[rev-vdW-DF2] reaction Ru(EtCp)2* → Ru(cyclo[C(CHCH3)CHCHCHCH])(EtCp)* + H* on Ru(0001) precovered with 5.0 H per nm², A = 1.59 nm² (remark: this method missed its lab check on clean surfaces' barriers; the search may have missed a lower arrangement of the layer; any barrier to entering the layer is left out): apparent activation barrier, referenced to the gas-phase reactant = -0.95 eV
[r2SCAN+rVV10//rev-vdW-DF2] bond-breaking step MoF6* → MoF5* + F* on hydrogen-precovered molybdenum (321), 10.8 H nm⁻², A = 1.11 nm² (remark: the same calculation in rev-vdW-DF2 missed its lab check on clean surfaces' barriers; further bonds break past the saddle): apparent activation barrier, referenced to the gas-phase reactant = -3.15 eV